When W2GeSi3 in I41md is calculated with r2SCAN meta-GGA (remark: doubtful), the average DOS within approximately ±0.4 eV of the Fermi level is 0.121 states/eV per atom.